Computed values

At the MEAM (force field) level, Pt4Mo (space group I4/m) (+0.5% biaxial strain in the (001) plane) shows an average volume per atom of 14.9 A^3/atom.

At the SevenNet-l3i5 (machine-learned potential) level, MgRh5 (space group P-62m) (remark: without LO-TO splitting) shows a highest optical phonon frequency at Γ of 268 1/cm.